Crystal & Case & Theory & Remark & Result \\
\hline
F-Ge(111) surface with each top Ge atom singly terminated & etch step H(g) → H (on the site's neighbour Ge), with the surface's Ge-Ge parted (the first reaction of H• near the Ge-Ge back bond of (*Ge)3GeF), A_cell = 1.25 nm² & HSE06-D3(BJ)//r2SCAN+rVV10 & not checked against measurements; a state is metallic, and so sensitive to the k-mesh; a structure isn't fully relaxed; its electronic state is in doubt & E(product) − E(separated reactants) -0.62 eV \\
the reaction SiI3* → SiI2* + I* on Ni-terminated δ-Ni2Si(100) (axes b < a < c) precovered with 13.4 Si per nm² & 1.05 nm² cell & RPBE//rev-vdW-DF2 & not checked against measurements; the surface itself rearranges & energy change of the surface reaction, each species adsorbed on its own -0.50 eV \\
HCOOH(a) → HCOO(a) + H(a) on Ru(0001) precovered with 0.6 p-cymene/nm² & 1.59 nm² cell, cymene: p-cymene & RPBE//rev-vdW-DF2 & not checked against measurements & energy change of the surface reaction, each species adsorbed on its own -0.86 eV \\
elementary step Al(CH3CH(CH2)CH3)(C5H5)* -> Al(CH3CH(CH2)CH3)* + C5H5* over Al-terminated NiAl(100) & - & optB88-vdW//rev-vdW-DF2 & this method puts whole depositions too far uphill; an adsorbate's ring lies on the surface, and has nearly left its metal & energy change of the surface reaction, each species adsorbed on its own -0.99 eV \\
clean GaAs(110) surface & reaction Ga(CH3)3(g) → Ga(CH3)2* + CH3* (dissociative adsorption; Ga(CH3)2 goes to the As atom and CH3 to the Ga atom) at two top atoms that face each other across a trough (bare Ga and bare As), in-plane supercell area 1.35 nm² & ωB97M-V//r2SCAN+rVV10 & not checked against measurements & energy of the product relative to the separated reactants -1.10 eV \\
2×1-reconstructed Si(001), otherwise H-terminated & reaction SbCl3(g) → SbCl2* + Cl* (dissociative adsorption) at neighbouring atoms of two dimers in one row (bare Si and bare Si), in-plane supercell area 2.36 nm² & ωB97M-V//r2SCAN+rVV10 & not checked against measurements & energy of the product relative to the separated reactants -3.49 eV \\
reaction Ti(N(CH3)2)3(NH2)(Cp)* → Ti(N(CH3)2)3(Cp)* + NH2* on N/Ti-terminated TiN(100) & - & optB88-vdW//rev-vdW-DF2 & this method puts whole depositions too far uphill & energy change of the surface reaction, each species adsorbed on its own 0.16 eV \\
amorphous SiO2 with 4.1 OH per nm² & reaction O-H* + O-Sn(OMe)3* → (O)2Sn(OMe)2* + MeOH (later ligand exchange; following O-H* + Sn(OMe)4 → O-Sn(OMe)3* + MeOH; the grafted Sn is bonded to one O and one OH of the surface), 1.45 nm² cell & HSE06-D3(BJ)//r2SCAN+rVV10 & not checked against measurements; one patch of a glass that a learned potential made & energy of reaction including desorption of the gaseous product 0.71 eV; reaction energy to separated products at the most favourable site found 0.59 eV; reaction energy to the adsorbed products, before desorption -0.03 eV; desorption energy of the gaseous byproduct 0.75 eV \\
vitreous HfSiO4 & reaction Si-O + CH3OH → Si-OCH3 + H-O of one molecule with one Si-O bond, search over bonds of this kind, lowest result & rev-vdW-DF2 on r2SCAN+rVV10 geometries & the same calculation in r2SCAN+rVV10 missed its lab check on reaction energies; a learned potential made the glass; the search is unsure in glasses with a metal & energy of reaction from the separated gas molecule and glass, negative when energetically favored -0.76 eV \\
CH3CH2CH3(ads) → CH3CH2CH2(ads) + H(ads) on the Rh(100) surface & - & optB88-vdW//rev-vdW-DF2 & not checked against measurements & energy change of the surface reaction, each species adsorbed on its own 0.07 eV \\
the reaction SiH4* → SiH3* + H* on Si-terminated PtSi(011) (axes b < a < c) precovered with 3.8 CH3 per nm² & 1.58 nm² cell & rev-vdW-DF2 & not checked against measurements & energy change of the surface reaction, each species adsorbed on its own -1.24 eV \\
CH2C(CH2)NCHCH(ads) → CH2C(CH2)N(ads) + C2H2(ads) on NiSi(010) (Ni–Si termination, axis order b < a < c) & - & optB88-vdW//rev-vdW-DF2 & not checked against measurements & energy change of the surface reaction, each species adsorbed on its own -0.20 eV \\
elementary step *H2 → 2 *H on Mo(110) in the presence of 2.3 adsorbed EtCp per nm² & slab cell with a surface area of 1.75 nm² & RPBE//rev-vdW-DF2 & not checked against measurements; an adsorbed state may be short-lived; it may split as it lands & energy change of the surface reaction, each species adsorbed on its own -1.05 eV \\
reaction Hf(N(CH3)2)3(Cp)* → Hf(N(CH3)2)3* + (Cp)* on Si-terminated HfSi(210) (axes b < c < a) & - & optB88-vdW//rev-vdW-DF2 & this method puts whole depositions too far uphill & energy change of the surface reaction, each species adsorbed on its own -1.50 eV \\
elementary step WO(C2H5)F3* + H* → WOF3* + C2H6* on W(110) & - & RPBE//rev-vdW-DF2 & this method puts whole depositions too far uphill & energy change of the surface reaction, each species adsorbed on its own -0.77 eV \\
amorphous SnO2 & reaction Sn-O + HCl → Sn-Cl + H-O of one molecule with one Sn-O bond, at one 2.07 Å bond picked as typical, with the attacked Sn bonded to 5 O, and the leaving O to 3 Sn at angles of 113° and 128° to the bond & r2SCAN+rVV10 & this method missed its lab check on reaction energies; a learned potential made the glass; other bonds change too; the search is unsure in glasses with a metal; the molecule falls apart with no barrier; the attacked bond doesn't fully break; includes a lasting rearrangement of the glass & energy of reaction from the separated gas molecule and glass, negative when energetically favored 2.42 eV \\
the reaction CH3C(O)2CHC(CH)O* → CH3C(O)2CHC(C)O* + H* on Ir(100) & - & optB88-vdW//rev-vdW-DF2 & not checked against measurements & energy change of the surface reaction, each species adsorbed on its own 0.08 eV \\
a-Si:H (10% H, H12Si108 cell) & reaction Si-H + NH3 → Si-NH2 + H2 of one molecule with one Si-H bond, one bond, 1.5 Å, low-TS site, attacked Si: H 1.50 Å, Si 2.32 Å, Si 2.36 Å, Si 2.37 Å, leaving H: 1 Si & rev-vdW-DF2 on r2SCAN+rVV10 geometries & the same calculation in r2SCAN+rVV10 missed its lab check on reaction energies; a learned potential made the glass; some cells of the glass have a lower form & ΔE_r (free gas + empty glass → reacted glass + free gaseous byproduct, < 0 if favorable) -0.35 eV \\
Si3H8* → SiH3SiH2SiH2* + H* elementary reaction on Si-terminated MnP-type RhSi ((011) facet, axes b < a < c) with an Cl precoverage of 8.8 per nm² & slab cell with a surface area of 1.58 nm² & rev-vdW-DF2 & not checked against measurements & energy change of the surface reaction, each species adsorbed on its own -1.51 eV \\
amorphous SiO2 with one OH group per six Si atoms (Si36O75H6 model) & reaction Si-O + CH3OH → Si-OCH3 + H-O of one molecule with one Si-O bond, at one Si–O–Si linkage of 141°, 1.61 Å breaking bond selected for a low-energy final state, target Si bonded to 4 O, leaving O to 2 Si & r2SCAN on r2SCAN+rVV10 geometries & the same calculation in r2SCAN+rVV10 missed its lab check on reaction energies; the glass is a bond-switching model & energy of reaction from the separated gas molecule and glass, negative when energetically favored -0.35 eV \\
AlN(10-10) (clean surface) & etch step *Al + *NH2 + HCl(g) → *Al-Cl + NH3(g) (HCl turning NH2 into NH3; once the site has reacted with 2 HCl), A_cell = 0.93 nm² & rev-vdW-DF2//r2SCAN+rVV10 & not checked against measurements & energy of the separated products relative to the separated reactants 0.33 eV \\
the reaction ZrBr2* + H* → ZrBr* + HBr* on Al-terminated D023-ZrAl3(110) & - & RPBE//rev-vdW-DF2 & this method puts whole depositions too far uphill & energy change of the surface reaction, each species adsorbed on its own 1.78 eV \\
reaction Al(CH3CH(CH2)CH3)2(Me-amd)* → Al(CH3CH(CH2)CH3)(Me-amd)* + CH3CH(CH2)CH3* on Al-terminated Ni2Al3(10-11) & Me-amd: N,N'-dimethylacetamidinate & r2SCAN+rVV10//rev-vdW-DF2 & this method puts whole depositions too far uphill & energy change of the surface reaction, each species adsorbed on its own -1.02 eV \\
Si0.5Ge0.5(100)-(2×1), with one F on each dimer atom & etch step (*Ge)GeF3 + H(g) → *Ge• + GeHF3(g) (H• breaking the last Ge-Ge back bond; once the site has reacted with 2 F2), 1.22 nm² cell & HSE06-D3(BJ)//r2SCAN+rVV10 & not checked against measurements; its electronic state is in doubt; one random arrangement of the alloy & reaction energy from the separated reactants to the adsorbed products, before desorption -1.76 eV; desorption energy of the product molecule 0.60 eV \\